formula; symmetry; system; theory; density of states within about 0.2 eV of the Fermi level [states/eV per atom]; mean Fermi velocity [10⁵ m/s]
Ni2CuSn; F-43m; at 8 GPa; PBEsol; 0.532; 6.331